First-principles data

Hg0.375Cd0.1875Mg0.4375Se/ZnTe0.6875S0.3125 heterostructure, strained to ZnTe0.6875S0.3125 (001) by HSE06 with spin–orbit coupling -> conduction band offset ΔEc (positive if lower in the first layer) 1.090 eV, valence band offset ΔEv (positive if lower in the second layer) -0.722 eV, computed band gap of the first layer 1.400 eV, computed band gap of the second layer 1.768 eV
PdIn on CdZnTe2(001) by DFT (r2SCAN) -> interfacial energy 0.72 J m⁻²
ZrB2(10-11) [P6/mmm] on top of AlInP2(112) [P-4m2] [zincblende (110)] by r2SCAN+rVV10 with HSE06 band edges (remark: this method failed a lab check: a barrier's change between two metals on one substrate) -> electron barrier height 0.86 eV, hole barrier height 1.33 eV
Mo2C(101) [Pbcn]/RbTmO2(0001) [R-3m] by r2SCAN+rVV10 (remark: this method failed a lab check: work of separation) -> separation work 0.45 J m⁻²
PtSn2/4H-SiC(000-1) Schottky contact by r2SCAN with HSE06 band edges (remark: this method failed its lab check) -> electron barrier height 1.30 eV, hole barrier height 1.83 eV
MoTe2(0001) [P6_3/mmc]/AcOBr(001) [P4/nmm] by r2SCAN+rVV10 with HSE06 band edges -> valence band offset ΔEv (positive if lower in the substrate) 2.39 eV, conduction band offset ΔEc (positive if lower in the substrate) -1.59 eV
In0.75Ga0.25As0.9375Sb0.0625/Al0.9375Ga0.0625As0.3125Sb0.6875 heterostructure, strained to InAs (001) by HSE06 with spin–orbit coupling -> conduction band offset ΔEc (positive if lower in the first layer) 1.214 eV, valence band offset ΔEv (positive if lower in the second layer) 0.009 eV, computed band gap of the first layer 0.176 eV, computed band gap of the second layer 1.398 eV
MgO(100) [Fm-3m]/IrO2(110) [P4_2/mnm] by r2SCAN+rVV10 (remark: this method missed its lab check) -> static dielectric constant κ of the film's parent bulk crystal perpendicular to the interface 9.38, ion-clamped dielectric constant of the film's bulk crystal perpendicular to the film plane 3.01
crystalline NbTi/a-Al2O3 stack, with 2 O/nm² at the interface by r2SCAN with HSE06 band edges (remark: a learned potential made the glass; doubtful) -> hole barrier height 4.493 eV
amorphous Y0.9Ge0.1O1.55 on SiGe3 by DFT (r2SCAN) (remark: a learned potential made the glass; this method failed its lab check) -> gate dielectric density 4.911 g/cc, high-frequency dielectric constant of the insulator 3.689
Al/AlGaN2(0001) Schottky contact by r2SCAN with HSE06 band edges (remark: this method failed its lab check) -> electron barrier height 0.95 eV, hole barrier height 3.23 eV
PtPb4 on Si(110) by DFT (r2SCAN) -> interfacial energy 0.64 J m⁻²
RbLuO2(0001) [R-3m]/LiZnP(110) [F-43m] by r2SCAN+rVV10 -> separation work 0.25 J m⁻², minimum interfacial distance 3.57 Å, interface dipole Δ -1.41 eV
Cu(001)/TaC(110) by r2SCAN+rVV10 -> ideal work of separation (W_sep) 3.61 J m⁻², effective work of adhesion min(W_sep, 2γ_metal) 3.61 J m⁻², θc 38 degrees, interfacial spacing d 1.89 Å
Fm-3m TiN(100) on Pm-3m K3OI(110) by r2SCAN+rVV10 (remark: this method failed a lab check: work of separation) -> separation work 0.29 J m⁻²
AlSb(110) [F-43m]/SiB3(010) [Imma] by r2SCAN+rVV10 with HSE06 band edges -> valence band offset ΔEv (positive if lower in the substrate) 0.55 eV, conduction band offset ΔEc (positive if lower in the substrate) -0.08 eV